Calculated properties

formula, symmetry, case, theory, result
wurtzite beryllium monoxide, -, iridium-on-beryllium substitution (Ir(Be)), r²SCAN, Bader charge on Ir for defect charge state q = +3 1.91 e; Bader charge on Ir for defect charge state q = +2 1.64 e; Bader charge on Ir for defect charge state q = +1 1.30 e; Bader charge on Ir for defect charge state q = -1 0.39 e; Bader charge on Ir for defect charge state q = -2 -0.27 e; Bader charge on Ir for defect charge state q = -3 -1.01 e
Pb2ZrTiO6, R3m, Ir on Ti's site, r²SCAN, Bader charge on Ir for defect charge state q = +5 2.45 e; Bader charge on Ir for defect charge state q = +3 2.40 e; Bader charge on Ir for defect charge state q = +2 2.31 e; Bader charge on Ir for defect charge state q = +1 2.10 e; Bader charge on Ir for defect charge state q = 0 1.84 e; Bader charge on Ir for defect charge state q = -1 1.52 e